Simulation summary

Formula, Case, Functional, Remark, Shortest O-Hf bond distance [Å], Maximum bond distance r_max(O–Hf) [Å], Bond length between surface O and adsorbate Ta [Å]
amorphous HfO2 surface at a coverage of 6.7 OH per nm², "surface O atom (bonded to 2 Hf, and to Ta of the adsorbate; 1.0 Å below the adsorbate-free surface's top heavy atom) beside the adsorbed product of the step O-H* + Ta(NtBu)(NEt2)3 → O-Ta(NtBu)(NEt2)2* + HNEt2, surface coverage 0.84 nm⁻²", r²SCAN+rVV10, "one small patch, and a learned potential made the glass; the product may have lower forms", 2.04, 2.11, 2.07